Formula	Symmetry	Method	Electron effective mass along a [m0]
RbPb2PuCl8	Pmmm	r²SCAN+rVV10	38